First-principles data

## Ag2 Cd1 S3 Se1 Si1 (Cm)
r2SCAN meta-GGA results
shear modulus: 16 GPa
Young's modulus: 45 GPa

## Rb6Na4Cu2BiSb3 (R-3m)
r²SCAN+rVV10 results
volume: 33 Å³ per atom

## Hf5Tl2B8 (P-6m2)
r2SCAN meta-GGA results
density: 12.18 g/cm³
energy above competing phases: 36 meV/atom
cohesive energy: 6.52 eV/atom
states at Fermi level: 0.31 per eV per atom

## Ag1 As1 Ca1 O4 (Cmcm)
r2SCAN meta-GGA results
volume: 14 Å³ per atom